First-principles data

We ran LDA on BaPbCu₄O₄ (space group I-4m2, tetragonal) and found that its mean electron mass is 0.77 m_e. When ordered Sn₀.₅Si₀.₅O₂ (space group C2/m, monoclinic) is calculated with PW91, the mean electron mass is 0.57 m_e. We ran r²SCAN on LaTiNO₂ (space group Pmma, orthorhombic) and found that its mean electron mass is 0.51 m_e. We ran PBE+D3(BJ) on MgSnO₂ (space group Pm, monoclinic) (at 5 GPa) and found that its mean electron mass is 0.52 m_e. When γ-triphosphorus pentanitride ((001) in-plane biaxial strain of +2.4%, no out-of-plane cell relaxation) is calculated with PBEsol, the mean electron mass is 0.75 m_e. We ran LDA on ZrO2 (space group P42/nmc) (+3.6% uniaxial strain along [110], other dimensions held) and found that its mean electron mass is 0.71 m_e. We ran PBEsol on silver orthovanadate (space group P-1, triclinic) (biaxial ε∥ = +3%, (001) plane) (remark: doubtful: it relaxed to a cell whose proportions differ from the given one's by over 8%) and found that its mean electron mass is 1.29 m_e. When ScGa₄Al₃N₈ (space group Pm, monoclinic) is calculated with r²SCAN, the mean electron mass is 0.26 m_e. When ordered Ge₀.₃Si₀.₇ (space group Imm2, orthorhombic) is calculated with PBE, the mean electron mass is 0.26 m_e. When AgGaTe2 (space group I-42d) is calculated with PBEsol+D3, the mean electron mass is 0.05 m_e. When Y3InAlN5 (space group Cm) is calculated with mBJ, the mean electron mass is 0.80 m_e. When Mg4SnSiO8 (space group P3m1) (+1% uniaxial strain along [0001]) is calculated with revTPSS, the mean electron mass is 0.40 m_e. We ran revPBE on h-BN (space group P63/mmc) (-0.8% uniaxial strain along [11-20]) (remark: doubtful: the cell may not be fully relaxed) and found that its mean electron mass is 0.52 m_e. We ran PBE on BaPbSn₂O₆ (space group P4/mmm, tetragonal) and found that its mean electron mass is 0.21 m_e. When GaBN₂ (space group P-62m, hexagonal) (at 1 GPa) is calculated with r²SCAN+rVV10, the mean electron mass is 0.37 m_e. When Mg₂GeTiO₆ (space group Cc, monoclinic) is calculated with MS2, the mean electron mass is 0.51 m_e.